single CO molecule on a suspended graphene membrane with a nanopore left by one missing six-membered ring and 6 nitrogen atoms replacing the rim carbons, chemisorbed | r2SCAN+rVV10 (remark: one such state, which may not be the lowest) | largest sheet-atom displacement 0.23 angstrom | M_tot (spin) 0.00 Bohr magnetons